Simulation summary

Ge3 Rh6 Si1 Sr1 in P-6m2, neutral interstitial C atom (C_{i}), 33-atom cell, from the pure elements by r2SCAN → formation energy 2.08 eV
Au1 N1 Pt1 Sr2 in P4/mmm, neutral interstitial Au (Au_{i}), 30-atom cell, from the pure elements by SCAN+rVV10 (remark: doubtful: it includes the strain energy of another functional's geometry) → formation energy 0.78 eV
YAl4Sn in F-43m, neutral Sn vacancy, 48-atom cell, from the pure elements by optB88-vdW (remark: doubtful: it includes the strain energy of another functional's geometry) → formation energy 0.65 eV
ZrTa2Al4 in I4/mmm, neutral Zr-on-Al antisite, 28-atom cell, from the pure elements by r2SCAN → formation energy 1.91 eV
Rb4SSe in P4/mmm, neutral S vacancy, 48-atom cell, from the pure elements by SOGGA11 (remark: doubtful: it includes the strain energy of another functional's geometry) → formation energy 3.57 eV
Mn3 Rb2 Se4 in Ibam, neutral interstitial Mn (Mn_{i}), 36-atom cell, from the pure elements by r2SCAN (remark: not the ground state) → formation energy 1.23 eV
NbMo3Se6Te2 in P3m1, neutral Te vacancy (site 2 of 2), 36-atom cell, from the pure elements by r2SCAN (remark: doubtful: it includes the strain energy of another functional's geometry) → formation energy 2.22 eV
Pt12 Ta1 Y3 in P4/mmm, neutral Ta-on-Y antisite defect (Ta_{Y}) (site 2 of 2), 32-atom cell, from the pure elements by r2SCAN → formation energy 1.40 eV
YPt5As in P4/mmm, neutral Y vacancy, 28-atom cell, from the pure elements by r2SCAN → formation energy 5.52 eV
C1 Ge5 Si6 in C222, neutral Si-site vacancy (V_{Si}) (next to 4 Ge), 24-atom cell, from the pure elements by PBEsol (remark: doubtful) → formation energy 2.03 eV
As3 Ca2 Cu1 Pd4 in P-4m2, neutral Pd-site vacancy (V_{Pd}) (site 1 of 3), 30-atom cell, from the pure elements by BEEF-vdW (remark: doubtful: it includes the strain energy of another functional's geometry) → formation energy 0.72 eV
Fe1 Ni6 Pd1 in P-6m2, neutral Ni-site vacancy (V_{Ni}) (site 2 of 2), 24-atom cell, from the pure elements by PET-OMat-S (machine-learned potential) → formation energy 1.38 eV